We ran r²SCAN on L21 SnNi2Mg and found that its shear modulus μ is 55 GPa and its Young's modulus is 145 GPa.
We ran Boltzmann equation in r²SCAN on SnLa2S5 (No. 55) (temperature: 300) and found that its isotropic average of the lattice thermal conductivity tensor at 300 K (Boltzmann transport, r2SCAN meta-GGA) is 2.19 W m-1 K-1, its r2SCAN phonon thermal conductivity κph in the direction of poorest heat conduction at 300 K is 1.37 W m-1 K-1, its κL,max/κL,min (r2SCAN, 300 K) is 2.5, its r2SCAN average phonon linewidth-to-frequency ratio at 300 K is 2.4 % and its ratio of coherence conductivity κc to total lattice thermal conductivity κL at 300 K (BTE with the r2SCAN functional) is 9.15 %.
We ran HSE06 on chalcopyrite ZnGeP2 and found that its theoretical band gap Eg is 1.89 eV. Experiment gives it a band gap of 2.2 eV (chalcopyrite, 0 K, direct).
When Sc3AsSe3 (Pm-3m) is calculated with r²SCAN, the E_form is -1.75 eV atom⁻¹.
We ran r²SCAN on CaSrO2 (No. 123) and found that its a-axis lattice thermal conductivity at 300 K (r2SCAN, phonon BTE) is 7.06 W m-1 K-1, its phonon thermal conductivity along b at 300 K from r²SCAN Boltzmann transport calculations is 7.06 W m-1 K-1, its lattice contribution to the c-axis thermal conductivity at 300 K from Boltzmann transport theory at the r2SCAN level is 6.28 W m-1 K-1, its phonon mean free path at 50% cumulative lattice thermal conductivity at 300 K (BTE, r2SCAN) is 31.6 nm, its mean κ_lat at 300 K with no phonon–isotope scattering (r2SCAN phonon BTE) is 6.83 W m-1 K-1 and its 4-phonon to total scattering rate ratio for heat-carrying modes (phonon BTE, r2SCAN, 300 K) is 16.0 %.
When Au2Pd15La2(11-20) (No. 166) is calculated with r²SCAN, the surface formation energy is 1.34 J m-2.
When Nb5TcNi2B6 (Cm) is calculated with PBEsol, the magnetic moment is 0.00 μB/atom.
We ran Boltzmann equation in PET-MAD, on a structure that the potential relaxed and DFT didn't on MgZn3N2I2 (Pbca) (temperature: 300) and found that its off-diagonal fraction κOD/κL at 300 K (phonon Boltzmann transport, MLFF) is 47.45 %, its Γ_4ph/Γ_total of heat-carrying modes (300 K, BTE, ML potential) is 13.2 %, its mean free path above which phonons carry half of the heat at 300 K (Boltzmann transport, machine-learned potential) is 2.4 nm, its lattice thermal conductivity κa at 300 K (Boltzmann transport, ML potential) is 0.83 W m-1 K-1, its phononic thermal conductivity κph parallel to the crystallographic b axis at 300 K from the BTE with a machine learning potential (MLP) is 0.74 W m-1 K-1 and its MLIP-based BTE lattice thermal conductivity along c at 300 K is 0.75 W m-1 K-1.